Calculated properties

formula & method & calculated band gap Eg of WTeSe [eV] & calculated band gap Eg of W0.25Mo0.75Te2 [eV] \\
\hline
1L-W0.25Mo0.75Te2/1L-WTeSe & HSE06 with r²SCAN's spin-orbit shift & 1.493 & 1.328 \\